Computed values

Formula & Case & Method & Remark & Result \\
\hline
polar orthorhombic (Pca21) HfO2 with Al on 6.25% of the cation sites and Ta on 6.25% of the cation sites & stress-free, one quasi-random Hf28Al2Ta2O64 cell, lowest unconstrained path found for polarization reversal in 32 formula units & DFT-PBEsol & not checked against measurements & switching barrier 39.1 meV per formula unit \\
wurtzite-type AlN with magnesium substituted on 4.17% and silicon on 4.17% of the cation sites & stress-free, one quasi-random Al44Mg2Si2N48 cell, uniform polarization reversal through the layered hexagonal structure & DFT-r2SCAN & not checked against measurements & switching barrier 240.5 meV per formula unit; energy of the reversed state relative to the start, with the dopants left in place 0.9 meV per formula unit; spontaneous polarization (half the charge switched along c) 134.8 μC/cm² \\
wurtzite-type GaN with zinc substituted on 8.33% and tantalum on 4.17% of the cation sites & stress-free, one quasi-random Ga42Zn4Ta2N48 cell, lowest unconstrained path found for polarization reversal in 48 formula units & DFT (LDA) & not checked against measurements & switching barrier 114.9 meV per formula unit \\
HfO2 (polar orthorhombic, No. 29) doped with La and Ta on 6.25% and 6.25% of the cation sites respectively & stress-free, one quasi-random Hf28La2Ta2O64 cell, uniform polarization reversal through the tetragonal structure & DFT-PBEsol & not checked against measurements & switching barrier 54.6 meV per formula unit; energy of the reversed state relative to the start, with the dopants left in place -5.7 meV per formula unit; spontaneous polarization (half the charge switched along c) 52.2 μC/cm² \\